Simulation summary

## Li2RhGa [F-43m], (110) facet, 6.3-Å-thick slab
MACE-MPA-0 (machine-learned potential) results
surface energy: 0.95 J/m2

## Fe3Pd [Cmmm], (010) facet, 8.4-Å-thick slab
DFT (PBE) results
surface energy: 1.67 J/m2